Computed values

With PW6B95-D3(BJ)//ωB97X-D3(BJ), we obtain for the product complex of the gas-phase ligand exchange Rh(acac)(cod) + SiCl4 → Rh(cod)Cl + SiCl3OC(CH3)(CHC(CH3)(O)) (singlet; acac: acetylacetonate, cod: 1,5-cyclooctadiene) (remark: not checked against measurements) a ΔH_298 with respect to the isolated reactants of -51.1 kJ mol⁻¹.

Calculations on the initial complex formed between Ga(CH3)(NH2)2 and NH3 in the gas phase before protolytic cleavage to Ga(NH2)3 and CH4 (in the singlet electronic state) with PW6B95-D3(BJ)//ωB97X-D3(BJ) (remark: not checked against measurements) yield a ΔH_298 with respect to the isolated reactants of -51.7 kJ mol⁻¹.

Calculations on an intermediate of the gas-phase abstraction NiCl2 + GeH3 → NiCl + GeH3Cl (doublet (S = 1/2), with the breaking bond not yet broken and the forming bond already formed) with r2SCAN-D4//ωB97X-D3(BJ) (remark: not checked against measurements) yield a ΔH_298 with respect to the isolated reactants of -128.5 kJ mol⁻¹.

Calculations on the product complex of the gas-phase protolysis Cu(P(CH3)3)Cp + HCl → Cu(P(CH3)3)Cl + CpH (singlet) with PBE0-D3(BJ)//ωB97X-D3(BJ) (remark: not checked against measurements) yield a ΔH_298 with respect to the isolated reactants of -95.6 kJ mol⁻¹.